Task: estimate the ωB97M-V//ωB97X-D3(BJ) result for gaseous NbCl4(C2H4) (name: tetrachloro(ethylene)niobium) (remark: not checked against measurements).
Answer: adiabatic ionization energy 7.79 eV

Task: estimate the r2SCAN on HSE06 geometries result for a pair made of a Hf dopant on an In site and a Li dopant on a Zn site in monoclinic Ga1 In1 O4 Zn1 (P2/m) (Ga and Zn ordered in rows, charge +1, spin 1/2, on the In site with 6 O at a mean 2.19 Å, about C1 symmetry, nucleus: Hf with 7 O at 2.05 to 2.36 Å, part of the defect, 4.34 Å from the atom with the most spin).
Answer: net spin on the atom (in its Voronoi cell) -0.001 electrons

Q: What does HSE06 hybrid DFT give for Os_Pt defect in a free-standing 1T-PtS2 monolayer (remark: a hybrid suits the metal reservoir poorly; a lower bound, as the guest's own compounds aren't counted; not checked against measurements)?
A: The formation energy when neutral (Pt-rich, with Os from hcp Os) is 1.45 eV and the formation energy when neutral (S-rich, with Os from hcp Os) is 0.02 eV.

Task: estimate the r2SCAN+rVV10//rev-vdW-DF2 result for SiH2Cl2* → SiH2Cl* + Cl* on the Ni-terminated δ-Ni2Si(100) surface (b < a < c setting) with 13.4 Si/nm² preadsorbed (lateral cell area: 1.05 nm²) (remark: not checked against measurements; the surface itself rearranges).
Answer: reaction energy (each species adsorbed separately) -1.86 eV

Task: estimate the rev-vdW-DF2 result for an ordered monolayer of the aminosilane C10H12F5NSi (O-H* + R-SiMe2(NMe2) → O-SiMe2R* + HNMe2, R = pentafluorophenyl) on hexagonal 4H-SiC(0001) with one OH per top-layer Si (3.05 molecules/nm², 2 per cell) (remark: on the hexagonally stacked one of this polytype's two terraces).
Answer: mean number of bonds to the surface 1 per molecule and mean bond length from the molecule's Si to the surface's O 1.69 Å

Task: estimate the PBEsol ΔSCF on r2SCAN+rVV10 geometries result for an S atom (bonded to H and C, and to 2 Co of the surface) of intact adsorbed BuSH on bare Co(0001) (coverage 1.19 per nm²) (remark: its lab check passed, but had no case like this; at best metastable, as a reacted form is lower).
Answer: core-level S 2p3/2 binding energy (from the Fermi level, calibrated to one measured line) 163.77 eV

Q: What does rev-vdW-DF2 give for solid Cr(C7H8)(C7H5N) (C7H8 has SMILES Cc1ccccc1, C7H5N has SMILES N#Cc1ccccc1) (crystalline molecular solid, Pbca phase, Z = 8 per primitive cell)?
A: The density is 1.560 g/cm³, the shortest lattice constant is 12.049 Å, the middle lattice constant is 12.900 Å, the longest lattice constant is 13.548 Å and the lowest optical phonon wavenumber at Γ is 14 cm-1.

Q: What does PBE0-D3(BJ)/SMD//B3LYP-D4 give for the aqueous oxidation of the Si-Si bond of SiH(OSiH3)2-SiH3 (a cluster model of silicon's native oxide) by H2O2 with F⁻ (stepwise oxidation by 1 molar preassociated etchant with 3 added explicit waters) (remark: this method missed its lab check)?
A: The Gibbs energy barrier at 25 °C (largest rise from the reactants or any minimum reached first) is 64.5 kJ/mol and the log10 of the Eyring rate per bond in s⁻¹ (25 °C, 1 mol/L of preassociated etchant) is 1.5.

Task: estimate the transition-state theory on HSE06//r2SCAN+rVV10 with r2SCAN+rVV10's prefactor result for a single Zn atom on pristine α-Al2O3(0001) (remark: the same calculation in r2SCAN+rVV10 missed its lab check on barriers).
Answer: rate per path of hopping in the easiest direction (25 °C) 1e+11 s⁻¹

Q: What does r2SCAN on HSE06 geometries give for a pair made of a Hf dopant on a Si site and an O interstitial defect in β-Si3N4 (charge -1, spin 1/2, about C1 symmetry, nucleus: N with 2 Si at 1.70 to 1.78 Å and 1 Hf at 2.08 Å, 2.06 Å from the atom with the most spin) (remark: this charge is never the stable one)?
A: The quadrupole coupling eQVzz/h of ¹⁴N is 1.88 MHz and the net spin on the atom (in its Voronoi cell) is 0.471 electrons.

Task: estimate the r2SCAN meta-GGA result for a near-interface carbon interstitial in Al2O3/4H-SiC(0001) (1.7 Å into the amorphous Al2O3 from interface 2, the C face, (000-1), of 4H-SiC against Al2O3, bonded to 1 Al + 2 O at charge 0, bonded to 2 Al + 1 O at charge -4, Fermi level at the VBM of 4H-SiC, against graphite) (remark: one site in one model; includes a wider rearrangement of the stack; its rebonding leaves an atom further out short of a bond; involves a charge that breaks a bond of the interface's own; the defect moves or rebonds away from this site; not converged with the cell's size; not checked against measurements).
Answer: formation energy (charge -1) 2.88 eV

Task: estimate the HSE06 + one-dimensional multiphonon theory result for a C dopant on an O site in hexagonal La2O3 (P-3m1) (total spin moment of 2 μB in the 0 charge state and 1 μB in the -1 charge state) (remark: the carrier changes its orbital on the way; such values missed their lab check badly, and real capture can be far faster).
Answer: direct multiphonon capture cross-section at 300 K (electron capture at charge 0) 2.2e-24 cm², direct multiphonon capture cross-section at 450 K (electron capture at charge 0) 5e-23 cm², direct multiphonon capture coefficient at 300 K (electron capture at charge 0) 2.5e-17 cm³/s and activation energy of the capture cross-section near 300 K (electron capture at charge 0) 0.18 eV

Task: estimate the r2SCAN on r2SCAN+rVV10 geometries result for a surface Ge atom (bonded to 3 Ge, and to Al of the adsorbate; 0.3 Å below the adsorbate-free surface's top heavy atom) beside intact adsorbed AlMe2Cl on bare Ge(100) in the p(2×2) buckled-dimer reconstruction (0.78 nm⁻² coverage) (remark: at best metastable, as a reacted form is lower).
Answer: Bader charge of Ge (ground state) -0.37 e and Bader charge of Ge (with the core hole, counting its charge) -0.59 e

Q: What does rev-vdW-DF2 give for a self-adatom on Rh(111) precovered with 6.0 P atoms nm⁻² (lateral cell area: 1.01 nm²) (remark: this method missed its lab check on clean surfaces; the surface itself rearranges)?
A: The formation energy (against Rh(s)) is 0.18 eV and the change in adsorption energy from the clean surface (positive if weaker) is -1.36 eV.

Task: estimate the RPBE//rev-vdW-DF2 result for the reaction Ni(Me-amd)2* → Ni(CH3NC(CH3)NCH2)(Me-amd)* + H* on Al/Ni-terminated NiAl(110) precovered with 11.0 H per nm² (1.64 nm² cell, Me-amd: N,N'-dimethylacetamidinate).
Answer: activation barrier from the adsorbed reactant 2.05 eV and energy of the transition state relative to the gas-phase reactant 1.47 eV

Q: What does HSE06 hybrid DFT give for a Cu dopant on a B site in cubic B1 N1 (F-43m) (charge 0, spin 1, about C2v symmetry, nucleus: N with 4 B at 1.55 to 1.57 Å, 4.02 Å from the atom with the most spin, mean of 4 alike)?
A: The isotropic ¹⁴N hyperfine coupling a is 2.27 MHz, the axial ¹⁴N hyperfine coupling b (A∥ = a + 2b) is 0.79 MHz, the quadrupole coupling eQVzz/h of ¹⁴N is -0.15 MHz, the field-gradient asymmetry η is 0.64, the net spin on the atom (in its Voronoi cell) is 0.023 electrons and the net s spin on the atom (in its PAW sphere) is 0.002 electrons.

Q: What does PBEsol on r2SCAN geometries give for a Mn dopant on a Si site in cubic Ru1 Si1 (Pm-3m) (chemical potentials bounded by the elemental phases or spontaneous vacancy formation, competing compounds not considered) (remark: not checked against measurements; may not be converged with the cell's size)?
A: The solution energy (Ru-rich, Mn from bulk Mn) is -0.04 eV and the solution energy (Si-rich, Mn from bulk Mn) is 0.88 eV.

Task: estimate the rev-vdW-DF2 on r2SCAN+rVV10 geometries result for the reaction Ge-O + HBr → Ge-Br + H-O of one molecule with one Ge-O bond in amorphous phase of GeO2 (for one 1.74 Å Ge–O bond selected for low product energy, attacked Ge coordinated by 4 O, leaving O by 2 Ge, Ge–O–Ge angle 136°) (remark: not checked against measurements; a learned potential made the glass).
Answer: energy of the molecule beside the bond before it reacts (relative to the free gas and the empty glass) -0.41 eV

Q: What does PW6B95-D3(BJ)//ωB97X-D3(BJ) give for the gas-phase protolysis Ta(CH3O)3(NH2)2 + NH3 → Ta(CH3O)2(NH2)3 + CH3OH (remark: the same calculation in ωB97M-V missed its lab check on transition metals' reaction enthalpies)?
A: The reaction enthalpy at 298 K is 57.3 kJ/mol.

Task: estimate the r2SCAN meta-GGA result for an O atom (bonded to 3 Ga; 2.58 Å from the defect) at an O vacancy holding two H (charge 0; as two H on metals; the missing O was bonded to 3 Ga; nearest metals Ga at 1.9 Å, Ga at 2.0 Å, Ga at 2.1 Å, Ga at 3.7 Å and Ga at 3.9 Å) in amorphous indium-gallium oxide (1:5 In:Ga) (remark: not checked against measurements; a learned potential made the glass; with the core hole its sign may differ).
Answer: initial-state O 1s binding-energy shift (relative to its element's mean in the defect-free film) 0.17 eV and initial-state O 1s binding-energy shift (relative to the same atom without the defect) 0.14 eV

Q: What does DFT (PBEsol) give for the asymmetric Σ17 (1 -5 5)/(-7 -1 1) boundary between fluorite CoSi2 grains misoriented by 61.9° with carbon in interstitial boundary sites (107 sites prescreened with a machine-learned potential, this one at rank 97 from the most stable, 0.99 solute atoms per square nanometre) (remark: not checked against measurements)?
A: The segregation energy from its most stable site in bulk CoSi2 (negative if bound) is 1.50 eV.

Task: estimate the RPBE//rev-vdW-DF2 result for the elementary step WOCl4(ads) + Si(ads) → WOCl3(ads) + SiCl(ads) on Si-terminated tetragonal WSi2(112) at a precoverage of 14.5 Si nm⁻² (lateral cell area: 1.24 nm²) (remark: the surface itself rearranges; the layer rearranges into a lower form than its reference; the search may have missed a lower arrangement of the layer; only an estimate, as no saddle converged).
Answer: activation barrier from the separately adsorbed reactants 0.69 eV and reverse activation barrier from the separately adsorbed products 2.00 eV

Q: What does optB88-vdW//rev-vdW-DF2 give for HCO(ads) on Mo(110) with an initial acetylacetonate coverage of 2.3 per nm² (1.75 nm² cell, acac: acetylacetonate) (remark: the same calculation in rev-vdW-DF2 missed its lab check on clean surfaces; the layer rearranges into a higher form than its reference, and a lower one may exist; the layer has a lower arrangement that the search missed; the clean surface's cell may differ in width)?
A: The change in adsorption energy from the clean surface (positive if weaker) is 0.33 eV.

Task: estimate the RPBE//rev-vdW-DF2 result for the reaction SiH2I2* → SiH2I* + I* on Si-terminated C54-TiSi2(111) precovered with 10.3 Cl per nm² (1.36 nm² cell) (remark: the surface itself rearranges; the layer rearranges into a higher form than its reference, and a lower one may exist; an adsorbed state may be short-lived; the layer rearranges into a lower form than its reference; the layer has a lower arrangement that the search missed; the barrier may be too high, as the path starts above the reactants' lowest state; counts from the reactant's rearranged layer; the top may be too high, as its layer is in a higher form than the reactant's; may include a further rebuilding of the surface; no saddle was found on the path).
Answer: energy of the proposed path's top above the separately adsorbed products 2.26 eV

Q: What does r2SCAN meta-GGA give for an O atom (bonded to 2 In and 2 Zn; 3.20 Å from the defect) at an O vacancy (charge +2; the missing O was bonded to 1 Ga and 3 Zn; nearest metals Zn at 1.7 Å, Ga at 2.3 Å, Ga at 2.6 Å, Zn at 2.8 Å and Zn at 2.8 Å) in a-In–Ga–Zn–O with cation ratio In:Ga:Zn = 1:3:6 (remark: not checked against measurements; a learned potential made the glass; includes a lasting rearrangement of the glass; without the cell's charged background, about 0.2 eV higher per unit of positive charge; with the core hole its sign may differ)?
A: The initial-state O 1s binding-energy shift (relative to its element's mean in the defect-free film) is 0.01 eV and the initial-state O 1s binding-energy shift (relative to the same atom without the defect) is -0.20 eV.

Q: What does PBEsol ΔSCF on r2SCAN+rVV10 geometries give for a C atom (bonded to 2 C and F) of intact adsorbed hexafluorobutadiene on bare, unpassivated (100) MgO (0.71 nm⁻² coverage) (remark: not checked against measurements; at best metastable, as a reacted form is lower)?
A: The core-level C 1s binding-energy shift (relative to C bonded to 2 C and F in gaseous C4F6) is -2.58 eV.

Task: estimate the HSE06 ΔSCF on r2SCAN+rVV10 geometries result for an F atom (bonded to Zr of the surface) of intact adsorbed ClF3 on hydroxylated monoclinic ZrO2(-111), with 4.5 bridging OH per nm² (coverage 0.75 per nm²) (remark: not checked against measurements; at best metastable, as a reacted form is lower).
Answer: core-level F 1s binding-energy shift (relative to F bonded to Cl in gaseous ClF3, 1.71 Å from its heavy neighbour) -3.55 eV

Task: estimate the HSE06 on r2SCAN geometries result for an O atom (of a hydroxyl; neighbours Ga at 1.94 Å (which has 4 O), Zn at 2.04 Å (4 O), Zn at 2.18 Å (2 O); H at 1.005 Å; 1.01 Å from the defect) at interstitial H (charge -1; as a hydroxyl; nearest metals Ga at 2.5 Å, Zn at 2.6 Å, Zn at 2.7 Å, Zn at 2.8 Å and Ga at 2.8 Å) in amorphous gallium-zinc oxide (1:2 Ga:Zn) (remark: such values missed their lab check; a learned potential made the glass; metals trap two of the electrons, and in HSE06 such forms are almost never as stable as charge +1).
Answer: quadrupole coupling C_Q of ¹⁷O -4.09 MHz and field-gradient asymmetry η 0.38

Task: estimate the rev-vdW-DF2 result for the CH4 adsorbate on the CoAl(110) slab with mixed Al–Co termination and a pre-existing adlayer of 4.4 AlCl units per nm² (lateral cell area: 0.91 nm²) (remark: this method missed its lab check on clean surfaces; the program warned about an electronic state).
Answer: adsorption energy (negative if bound) -0.22 eV and change in adsorption energy from the clean surface (positive if weaker) -0.10 eV

Q: What does B2GP-PLYP-D3(BJ)//ωB97X-D3(BJ) give for the gas-phase dissociative ionization e⁻ + Ti(NMe2)(OH)3 → Ti(OH)3 + NMe2⁺ (rearranged) + 2 e⁻ (remark: not checked against measurements)?
A: The thermochemical threshold energy at 0 K is 8.87 eV.

Task: estimate the rev-vdW-DF2 with spin-orbit coupling result for a HfS2 monolayer on a polar CuInP2Se6 monolayer (√3×√3 supercell stacked on 1×1 with a 30° rotation, lattice mismatch taken up by the polar layer, whose dipole points towards the HfS2 on its side with Cu) (remark: not checked against measurements; rough, as the gap is nearly or fully closed).
Answer: valence band offset (HfS2's edge minus the polar layer's) -1.051 eV, valence band edge of HfS2 relative to the vacuum below the polar layer -6.628 eV, conduction band offset (HfS2's edge minus the polar layer's) -0.891 eV and conduction band edge of HfS2 relative to the vacuum below the polar layer -5.515 eV

Task: estimate the r2SCAN meta-GGA result for an O atom (bonded to 2 In and 2 Zn; 2.63 Å from the defect) at an O vacancy holding two H (charge +2; as one H on metal and a hydroxyl; the missing O was bonded to 3 In and 1 Zn; nearest metals In at 2.1 Å, In at 2.1 Å, Zn at 2.5 Å, In at 2.6 Å and Zn at 3.2 Å) in a-In–Ga–Zn–O with cation ratio In:Ga:Zn = 2:1:3 (remark: such values missed their lab check; a learned potential made the glass).
Answer: quadrupole coupling C_Q of ¹⁷O -2.56 MHz and field-gradient asymmetry η 0.84